Calculated properties

Compound; Space group; Functional; Result
Hf2ZnN; P63/mmc; DFT-r2SCAN; "principal component of the electric field gradient at the hafnium site 9.21 ×10²¹ V/m²; η of the EFG at Hf 0.00; Hf NQCC (absolute value) 751 MHz; highest nuclear quadrupole resonance frequency of hafnium 161 MHz; principal component of the electric field gradient at the zinc site -11.5 ×10²¹ V/m²; η of the EFG at Zn 0.00"
K2IrTa3O12; R-3m, #166; DFT-r2SCAN; "Ta NQCC (absolute value) 1489 MHz; highest nuclear quadrupole resonance frequency of tantalum 319 MHz"
C8H11N3O4; P2_1, #4; r2SCAN+rVV10; "mean net atomic charge of C from Bader analysis 0.67 e; mean net atomic charge of H from Bader analysis 0.33 e; mean net atomic charge of O from Bader analysis -1.27 e; mean net atomic charge of N from Bader analysis -1.33 e"
TaRhPd2; P4/mmm, #123; DFT-r2SCAN; ρλ along the worst axis 38.6 ×10⁻¹⁶ Ω m²